compound; space group; case; functional; result
RuBiSb(010) slab; P2₁/c, #14; slab thickness = 10.2 Å; AM05; WF 4.3 eV
Sr₄CaS₅(100) slab; I4/mmm, #139; slab thickness = 8.4 Å; hybrid DFT (HSE06); "average distance from each atom to its closest neighbor 2.849 Å; z_max − z_min of the slab's atomic positions 6.392 Å; minimum distance between any two atoms 2.766 Å"
A15 Mo₃Ir; -; Sn-on-Ir substitution, substituted fraction x = 1/8; DFT (r2SCAN); "cell length a 4.983 Å; average distance from the dopant site to its 12 nearest neighbors 2.820 Å; relative change in mean atomic volume 0.955 %"
Pd₇In(100) slab; I4/mmm, #139; slab thickness = 9.8 Å; SG4; calculated band gap 0.0 eV